First-principles data

MACE-MPA-0+D3(BJ) (machine-learned potential) gives Mg2Hg2STe3 (space group P3m1) an elastic stiffness constant C44 of 11.21 GPa, a Poisson's ratio (Hill) of 0.357, a longitudinal sound speed in the polycrystalline material of 3.227 km/s, a transverse elastic wave velocity in the polycrystal of 1.523 km/s and an elastic-constant Debye temperature TD of 160.6 K.
r2SCAN+rVV10 gives Zr2InN (space group P63/mmc) a cell volume per atom of 17.3 A^3/atom.